Computed values

1. initially bare W(110), after adding 14.2 F per nm², one impact of a neutral 15 eV Ar atom, incident along the normal, aimed at a point 0.1 Å from the highest atom, which is F, on a line that passes 0.08 Å from F 1.6 Å above the top and 1.37 Å from W at the top, slab at 0 K, depths below the host's highest atom, negative above it: r2SCAN molecular dynamics (remark: one trajectory, not a mean) gain in potential energy (at 75.9 fs) 6.05 eV, gain in potential energy (at 92.2 fs) 7.03 eV, gain in potential energy (at 134.7 fs) 7.55 eV